Calculated properties

Crystal  Symmetry  System  Theory  Remark  Result
4H-SiC  P6<sub>3</sub>mc, no. 186  complex of vanadium substituting for Si and a Si monovacancy, hexagonal and quasi-cubic Si sites, net spin 0 μB at charge +1 and 1 μB at charge 0, metastable configuration at charge +1  hybrid DFT (HSE06)  the same atoms are lower as another defect; the spin is unsure; may be a broken-symmetry spin state; such energies were too low in their lab check  vertical emission energy if radiative (electron capture at charge +1) 2.79 eV; vertical photoionization energy (hole release from charge +1) 0.35 eV
monoclinic HfO<sub>2</sub>  -  complex of N substituting for O and N substituting for O (N<sub>O</sub>–N<sub>O</sub>), on O bonded to 3 Hf at 2.08 Å on average and O bonded to 3 Hf at 2.08 Å on average, magnetization 1 μB per cell at charge +3 and 2 μB per cell at charge +2, not the lowest-energy form at charge +2  DD-r²SCAN  it has rearranged away from the named sites; the host also self-traps holes; such values missed their lab check  vertical emission energy if radiative (hole capture at charge +2) 1.14 eV; vertical photoionization energy (hole release from charge +3) 4.17 eV
hexagonal La2O3  P-3m1  Fe on La's site, net spin 6 μB at charge +1 and 5 μB at charge 0  DD-r²SCAN  such values missed their lab check  vertical emission energy if radiative (electron capture at charge +1) 3.61 eV; vertical photoionization energy (electron release from charge 0) 5.86 eV
HfZrO<sub>4</sub> (hafnium zirconium oxide)  Pc, no. 7  Ag substituting for Hf (Ag<sub>Hf</sub>), μ<sub>tot</sub>(q = +1) = 2 μB, μ<sub>tot</sub>(q = 0) = 1 μB, q = 0 in a metastable atomic configuration  DD-r²SCAN  the same atoms are lower as another defect; such values missed their lab check  vertical emission energy if radiative (electron capture at charge +1) 4.08 eV
monoclinic ZrO2  P21/c  Au on Zr's site, net spin 0 μB at charge -1 and 1 μB at charge -2  DFT (r2SCAN)  the host also self-traps holes; such energies were too low in their lab check  vertical emission energy if radiative (hole capture at charge -2) 1.49 eV; vertical photoionization energy (hole release from charge -1) 3.80 eV